Calculated properties

## TbCuTeS [P21/c, No. 14]
HSE results
remark: 4f levels left out
calculated band gap: 1.1 eV

## Hf2NbWC4 [P63/mmc]
r²SCAN results
calculated band gap: 0.0 eV

## rocksaline MgMoN2, (10-12) surface
r²SCAN results
remark: may be polar
surface energy: 3.0 J/m2

## ordered Sr0.5Ca0.5Mg2N2 [C2/m, No. 12]
HSE results
energy of formation: -0.8 eV/atom

## MgScZrTi2N5 [R3m, No. 160]
r²SCAN results
energy of formation: -1.8 eV/atom

## stannous fluoride (SnF2) [Pbcn, No. 60]
r²SCAN results
energy of formation: -2.4 eV/atom
experiment: SnF2 (C2/c): formation enthalpy -648.5 kJ/mol (298.15 K)

## molybdenum tetraboride (MoB4) [P63/mmc, No. 194]
r²SCAN results
energy of formation: -0.3 eV/atom

## Mg3Be8Al6Ge2N16 [C2/m, No. 12]
HSE results
least vertical distance from the electrons' band to the next, near its edge, in HSE06, up to 5 eV: 0.42 eV

## In4HfRu(BO3)6 [P-1, No. 2]
r²SCAN results
density: 5.86 g/cm³
energy above competing phases: 64 meV/atom
cohesive energy: 6.02 eV/atom

## thallium hexafluoroantimonate (TlSbF6) [R-3, No. 148]
r²SCAN+rVV10 results
hole self-trapping energy: 0.98 eV
depth of the self-trapped hole's level: 2.54 eV

## magnesium tin selenide (Mg2SnSe4) [P2/m, No. 10], Ag_i
r²SCAN results
change of the cell's net moment with one Ag atom added: 0.00 μB

## barium yttrium telluride (BaY2Te4) [I-42d, No. 122]
HSE results
calculated band gap: 1.8 eV

## rhombohedral K2Sn2O3 [R-3m]
r²SCAN+rVV10 results
shear modulus: 26 GPa
Young's modulus: 63 GPa

## Th2TiC2Se2 [I4/mmm, No. 139]
r²SCAN results
volume: 19 Å³/atom

## thallium bismuth indium sulfide (TlBi4In7S18) [Pm, No. 6]
r²SCAN results
bulk modulus: 26 GPa

## rubidium vanadium selenide (Rb3VSe4) [Pnma, No. 62]
G0W0@r²SCAN (with r²SCAN's spin-orbit coupling added) results
calculated least direct gap by G0W0 with spin-orbit coupling: 2.76 eV
calculated excess of the least direct gap over the band gap by G0W0 with spin-orbit coupling: 0.00 eV

## ReTeS [F-43m]
HSE results
calculated least direct gap: 1.16 eV

## RbK3Li12Nb16O32 [P-3m1]
r²SCAN results
bulk modulus: 162 GPa

## rhodium vanadate (RhVO4) [Cmcm, No. 63]
HSE results
net moment: 0.0 μB/atom

## Sc18GeTe28 [R3, No. 146]
r²SCAN+rVV10 results
volume: 30 Å³/atom

## alpha′-gallium(III) sulfide [Cc, No. 9]
r²SCAN+rVV10, without spin-orbit coupling, averaged at 300 K, over all directions results
mean hole mass: 1.31 mₑ

## W4ReB2P [I4/mcm, No. 140], (001) surface
r²SCAN results
work function: 4.5 eV

## ilmenite cadmium metastannate, (0001) surface
r²SCAN results
ionization energy: 6.4 eV

## PdAu intermetallic [I41/amd, No. 141]
r²SCAN results
bulk modulus: 169 GPa